Simulation summary

Crystal	Space group	Theory	Enthalpy of formation [eV per atom]	experiment
V₂OS₂	I4/mmm	r²SCAN	-1.6	-
Ca₂Co₃O₈	P-1	r²SCAN+U	-1.7	-
TbCuAs₂	P4/nmm	GGA-PBE	-0.8	-
Cs₃Lu₂Cl₉	P-3m1	GGA-PBE	-2.2	-
LiCaCuF6	R-3	r²SCAN	-2.8	-
MgAgAs-type ErNiSb	-	r²SCAN+rVV10	-1.0	-
AgTcF7	Pc	r²SCAN+rVV10	-2.0	-
Mo₂O₅	Cmmm	r²SCAN+U	-1.9	-
Tl₂HfCl₆	Fm-3m	HSEsol	-1.6	-
KVO(BO₃)	P-6	r²SCAN	-2.5	-
Sc₃Ti₅Nb₈	Pm-3m	r²SCAN	0.2	-
CsFeSiO4	Cc	r²SCAN	-2.4	-
Rb₉Ni₈O₁₇	P1	r²SCAN+U	-1.2	-
Pt₂BeI	P4/nmm	r²SCAN+rVV10	-0.3	-
Pr₂Co₁₃B₄	P-6m2	GGA-PBE	-0.2	-
Li₃(TeO₃)(OH)	P2₁/m	r²SCAN+rVV10	-1.8	-
Ba2RuH6	Fm-3m	r²SCAN	-0.7	-
Pd₄Al	I4/m	GGA-PBE	-0.5	-
FeF₂·2H₂O	C2/m	r²SCAN+rVV10	-1.5	-
KLi2Be3P3	C2/m	r²SCAN	-0.6	-
K₂GeP₂	Ibam	HSEsol	-0.4	-
RaAl₂Te₄	P4/nbm	r²SCAN+rVV10	-1.0	-
CeRhAs	I4₁md	r²SCAN	-1.2	-
Hg₃IBr₅	P31m	r²SCAN+rVV10	-0.5	-
WReB₈	P-6m2	r²SCAN	-0.2	-
(N₃S₄)(NO₃)	Fmm2	r²SCAN+D4	0.2	-
Li₄SbS₂Br₃	P2₁/m	r²SCAN	-1.3	-
LiMo2O5(AsO4)	Pmmn	r²SCANh	-1.9	-
GePO₂F₅	I2₁2₁2₁	r²SCAN	-2.5	-
Cs₂S₂	Immm	r²SCAN	-1.1	-
HgO	P4₂/ncm	rev-vdW-DF2	-0.4	HgO (montroydite, Pnma): formation enthalpy -21.7 kcal/mol, or -0.471 eV/atom (red form)
Pb₄S₃Br₂	Cmcm	r²SCAN+rVV10	-0.8	-